In-Ga-Zn oxide (amorphous, 10:1:1 metal atomic ratio), In atom (bonded to 6 O; 3.74 Å from the defect) at interstitial H (charge -1; as H on metal; nearest metals In at 1.9 Å, In at 2.2 Å, Ga at 2.9 Å, Zn at 2.9 Å and In at 3.1 Å) / DFT (r2SCAN) (remark: not checked against measurements; a learned potential made the glass; usually not the lowest form at this charge; without the cell's charged background, about 0.2 eV higher per unit of positive charge; with the core hole its sign may differ) / In 1s XPS binding energy shift (initial-state approximation) referenced to the mean of all In sites in the defect-free film: -0.36 eV / In 1s binding energy shift in the initial-state approximation, relative to the same atom without the defect: 0.09 eV
amorphous In-Ga oxide (In:Ga = 2:1), In atom (bonded to 6 O; 2.15 Å from the defect) at an O vacancy (charge +2; the missing O was bonded to 4 In; nearest metals In at 2.1 Å, In at 2.2 Å, In at 2.4 Å, In at 2.7 Å and In at 3.2 Å) / DFT (r2SCAN) (remark: not checked against measurements; a learned potential made the glass; without the cell's charged background, about 0.2 eV higher per unit of positive charge; with the core hole its sign may differ) / In 1s XPS binding energy shift (initial-state approximation) referenced to the mean of all In sites in the defect-free film: -0.01 eV / In 1s binding energy shift in the initial-state approximation, relative to the same atom without the defect: 0.23 eV